DFT results

1. Sc2YGaN4 (R3m): DFT (PBEsol) min. optical phonon freq. at Γ (imag. as negative) 92.29 1/cm, average ε_∞ 10.45, n_∞ (orientational average) 3.232
2. anticotunnite lithium sulfide, biaxially strained by -0.5% in the (100) plane: DFT (r2SCAN) min. optical phonon freq. at Γ (imag. as negative) 86.65 1/cm, average ε_∞ 4.099, n_∞ (orientational average) 2.025
3. HgZn5S4Te2 (R3): DFT (PBEsol) min. optical phonon freq. at Γ (imag. as negative) 40.53 1/cm
4. MoPt5 (Cmmm): SevenNet-0 (machine-learned potential) min. optical phonon freq. at Γ (imag. as negative) 58.07 1/cm
5. germylrubidium (R3m), cell parameters taken from CsGeH3: PET-OMAD-S (machine-learned potential) min. optical phonon freq. at Γ (imag. as negative) 44.99 1/cm
6. TiSn3S3Se5 (P3m1), [1-100] axis strained by +1.6%, remaining dimensions unchanged: rVV10 min. optical phonon freq. at Γ (imag. as negative) -53.78 1/cm
7. scheelite-type calcium molybdate (I41/a): DFT (r2SCAN) min. optical phonon freq. at Γ (imag. as negative) 113.3 1/cm
8. lithium zinc phosphate (I-4): hybrid DFT (HSE06) min. optical phonon freq. at Γ (imag. as negative) 176.5 1/cm
9. CaPdAlSi2 (I-4m2), (100) plane strained biaxially by +3.6%, remaining dimensions unchanged: hybrid DFT (HSE06) min. optical phonon freq. at Γ (imag. as negative) 57.95 1/cm
10. Ca4In (I4/m): DFT (r2SCAN) min. optical phonon freq. at Γ (imag. as negative) 89.20 1/cm
11. chromium diboride (R-3m): DFT (PBEsol) min. optical phonon freq. at Γ (imag. as negative) 278.9 1/cm
12. Ti2Mo2S5Se3 (P3m1): r2SCAN+D3(BJ) min. optical phonon freq. at Γ (imag. as negative) 16.96 1/cm